{"formula": "Os2YbSi2", "sg": "I4/mmm", "case": "osmium-189 Mössbauer spectra", "xc": "r2SCAN meta-GGA", "δ(Os) relative to the ¹⁸⁹Ir source [mm/s]": 0.13, "Os Mössbauer quadrupole coupling constant e²qQ [mm/s]": 16.18, "osmium electric field gradient (Vzz) [×10²¹ V/m²]": 22.7, "quadrupole asymmetry parameter for osmium": 0.02}
{"formula": "EuOsIrSi2", "sg": "I-4m2", "case": "189Os Mössbauer spectrum", "xc": "r2SCAN meta-GGA", "δ(Os) relative to the ¹⁸⁹Ir source [mm/s]": 0.22, "Os Mössbauer quadrupole coupling constant e²qQ [mm/s]": 7.66, "osmium electric field gradient (Vzz) [×10²¹ V/m²]": 10.8, "quadrupole asymmetry parameter for osmium": 0.00}
{"formula": "Rb2OsO2F4", "sg": "C2/m", "case": "189Os Mössbauer spectrum", "xc": "r2SCAN meta-GGA", "δ(Os) relative to the ¹⁸⁹Ir source [mm/s]": -0.22, "Os Mössbauer quadrupole coupling constant e²qQ [mm/s]": -35.29, "osmium electric field gradient (Vzz) [×10²¹ V/m²]": -49.5, "quadrupole asymmetry parameter for osmium": 0.04}
{"formula": "PdOsTi2Sb2", "sg": "I-42d", "case": "osmium-189 Mössbauer spectra", "xc": "r2SCAN meta-GGA", "δ(Os) relative to the ¹⁸⁹Ir source [mm/s]": -0.24, "Os Mössbauer quadrupole coupling constant e²qQ [mm/s]": 0.95, "osmium electric field gradient (Vzz) [×10²¹ V/m²]": 1.33, "quadrupole asymmetry parameter for osmium": 0.00}
{"formula": "OsRuAcSi2", "sg": "I-4m2", "case": "osmium-189 Mössbauer spectra", "xc": "r2SCAN meta-GGA", "δ(Os) relative to the ¹⁸⁹Ir source [mm/s]": 0.10, "Os Mössbauer quadrupole coupling constant e²qQ [mm/s]": 14.01, "osmium electric field gradient (Vzz) [×10²¹ V/m²]": 19.7, "quadrupole asymmetry parameter for osmium": 0.00}
{"formula": "OsYB4", "sg": "Pbam", "case": "osmium-189 Mössbauer spectra", "xc": "r2SCAN meta-GGA", "δ(Os) relative to the ¹⁸⁹Ir source [mm/s]": 0.12, "Os Mössbauer quadrupole coupling constant e²qQ [mm/s]": 5.04, "osmium electric field gradient (Vzz) [×10²¹ V/m²]": 7.08, "quadrupole asymmetry parameter for osmium": 0.52}
{"formula": "OsUB4", "sg": "Cmmm", "case": "osmium-189 Mössbauer spectra", "xc": "r2SCAN meta-GGA", "δ(Os) relative to the ¹⁸⁹Ir source [mm/s]": -0.10, "Os Mössbauer quadrupole coupling constant e²qQ [mm/s]": -3.64, "osmium electric field gradient (Vzz) [×10²¹ V/m²]": -5.10, "quadrupole asymmetry parameter for osmium": 0.66}
{"formula": "Os2Y2Ge2B", "sg": "C2/m", "case": "osmium-189 Mössbauer spectra", "xc": "r2SCAN meta-GGA", "δ(Os) relative to the ¹⁸⁹Ir source [mm/s]": -0.26, "Os Mössbauer quadrupole coupling constant e²qQ [mm/s]": -6.44, "osmium electric field gradient (Vzz) [×10²¹ V/m²]": -9.05, "quadrupole asymmetry parameter for osmium": 0.86}
{"formula": "OsFeRbP2", "sg": "I-4m2", "case": "osmium-189 Mössbauer spectra", "xc": "r2SCAN meta-GGA", "δ(Os) relative to the ¹⁸⁹Ir source [mm/s]": -0.21, "Os Mössbauer quadrupole coupling constant e²qQ [mm/s]": 9.87, "osmium electric field gradient (Vzz) [×10²¹ V/m²]": 13.9, "quadrupole asymmetry parameter for osmium": 0.00}
{"formula": "FeOs2Be3", "sg": "P63/mmc", "case": "189Os Mössbauer spectrum", "xc": "r2SCAN meta-GGA", "δ(Os) relative to the ¹⁸⁹Ir source [mm/s]": -0.24, "Os Mössbauer quadrupole coupling constant e²qQ [mm/s]": 4.84, "osmium electric field gradient (Vzz) [×10²¹ V/m²]": 6.80, "quadrupole asymmetry parameter for osmium": 0.00}